Simulation summary

amorphous InGaZnO4 with 6.9 OH per nm², reaction Mo(CO)6 → Mo(CO)5* + CO, 1.16 nm² cell, gas at 10 Pa by transition-state theory on r2SCAN+rVV10 (remark: this method missed its lab check on sticking probabilities; one patch of a glass that a learned potential made; the slab has a lower form) → base-10 logarithm of the per-site net rate in s⁻¹ at 150 °C, assuming no competing reactions -4.5, base-10 logarithm of the per-site net rate in s⁻¹ at 250 °C, assuming no competing reactions -3.7, base-10 logarithm of the per-site net rate in s⁻¹ at 350 °C, assuming no competing reactions -3.1, base-10 logarithm of the per-site net rate in s⁻¹ at 450 °C, assuming no competing reactions -2.7
amorphous SiO2 with 1.4 free OH per nm², one impact of a neutral 15 eV Ar atom, incident along the normal, aimed at a point 0.1 Å from the middle of the widest gap between the top atoms, on a line that passes 0.78 Å from O 3.4 Å below the top and 1.48 Å from Si 3.7 Å below the top, slab at 0 K, depths below the host's highest atom, negative above it by r2SCAN molecular dynamics (remark: the total energy wasn't well conserved; one trajectory, not a mean; a learned potential made the glass) → projectile KE after 1.3 fs 15.03 eV, projectile KE after 8.8 fs 14.97 eV, projectile KE after 16.3 fs 14.65 eV, projectile KE after 23.8 fs 13.16 eV, projectile KE after 32.8 fs 7.70 eV, projectile KE after 46.3 fs 2.92 eV
the gas-phase reaction CF2CCHC(CF2)OH → CF2CCCCF2 + H2O by RPBE//PBE0-D3(BJ) (remark: not checked against measurements) → enthalpy change for the reaction at 298 K 76.0 kJ mol⁻¹
baddeleyite (zirconia), pair made of the H interstitial and the H interstitial (Hᵢ–Hᵢ), charge +1, spin 1/2, about C1 symmetry, nucleus: Zr with 7 O at 2.07 to 2.27 Å, 3.25 Å from the atom with the most spin by DD-PBE0 on HSE06 geometries (remark: this charge is never the stable one) → integrated spin magnetization in the atom's Voronoi volume 0.146 electrons
hydrogen-covered Si₀.₅Ge₀.₅ (001) surface with 2×1 periodicity, apart from the reaction site, with in-plane lattice constrained to silicon (ε = −2.0%), reaction Ge2H6(g) → GeH3* + GeH3* (dissociative adsorption) at the two atoms of one dimer (bare Ge and bare Ge), 2.36 nm² slab cell by transition-state theory on RPBE//r2SCAN+rVV10 (remark: r2SCAN+rVV10 missed its lab check on barriers; one random arrangement of the alloy) → base-10 logarithm of the per-site rate (s⁻¹, per free site) of barrier crossing from the gas at 1 Torr and 400 °C -7.3, base-10 logarithm of the per-site rate (s⁻¹, per free site) of barrier crossing from the gas at 1 Torr and 600 °C -5.2, base-10 logarithm of the per-site rate (s⁻¹, per free site) of barrier crossing from the gas at 1 Torr and 800 °C -3.9, base-10 logarithm of the per-site rate (s⁻¹, per free site) of barrier crossing from the gas at 1 Torr and 1000 °C -3.0
HfO₂ in space group Pca2₁ (No. 29), (111) film, equibiaxial strain +2% (tensile positive) by r2SCAN (remark: not checked against measurements) → average low-frequency dielectric constant at constant strain 24.2, εzz^S (static, z along the film normal) 22.3, mean high-frequency relative permittivity 4.69, static k value along the long a-axis at fixed strain 20.3, low-frequency dielectric constant along [010], clamped cell 26.7, polar-axis (c) static dielectric constant, strain-clamped 25.4
gas-phase reaction ZrEt → Zr + Et by ωB97M(2)//PBE0-D3(BJ) (remark: not checked against measurements; a ground state's spin is unsure; spin-orbit coupling is treated only roughly) → bond dissociation enthalpy at 298 K 225.3 kJ mol⁻¹
Ru at the Σ5 (310)/[001] symmetric tilt GB in body-centred cubic Mo, replacing Mo at the most open boundary site, coverage of one solute atom per 0.78 nm² by r2SCAN (remark: this method missed its lab check) → impurity segregation energy with respect to the substitutional position in bulk Mo (negative = attractive) -0.51 eV
isolated neutral Kr–W atom pair, lowest state found, head-on (180° c.m. scattering), c.m. energies by scalar-relativistic MP2 (remark: not checked against measurements) → distance of closest approach at 300 eV 0.932 Å, distance of closest approach at 1000 eV 0.686 Å
Ga vacancy plus added H near the amorphous Al₂O₃/amorphous InGa₃Zn₂O₈ interface, in the amorphous InGa₃Zn₂O₈, 2.2 Å away from interface 1 by HSE06 (remark: one site in one model; includes a wider rearrangement of the stack; this method missed its lab check) → (+2/+1) charge transition level above the VBM of amorphous InGa₃Zn₂O₈ 1.11 eV, (+1/0) charge transition level above the VBM of amorphous InGa₃Zn₂O₈ 1.42 eV
isolated neutral Ti–Ru atom pair, lowest-energy electronic solution found, vs. two non-interacting atoms by scalar-relativistic PBE0 (remark: not checked against measurements) → E_int at R = 0.25 Å 9972.1 eV, E_int at R = 0.3 Å 6632.3 eV, E_int at R = 0.35 Å 4435.4 eV, E_int at R = 0.4 Å 3088.7 eV, E_int at R = 0.45 Å 2220.8 eV, E_int at R = 0.5 Å 1632.8 eV
polar Pca2₁ phase of Hf₀.₅Zr₀.₅O₂ with 6.25 cat.% Er and compensating vacancies on 1.56% of O sites, single-domain (111) epitaxial film at 0% in-plane biaxial strain, single Hf₁₅Zr₁₅Er₂O₆₃ SQS, 1 ∥ long axis, 3 ∥ polarization defined relative to the fluorite phase by r2SCAN+rVV10 → electronic (clamped-ion) part of the piezoelectric coefficient e33 0.60 C/m², piezoelectric tensor component e33, internal-displacement contribution -1.94 C/m², unrelaxed-ion elastic constant C33 430 GPa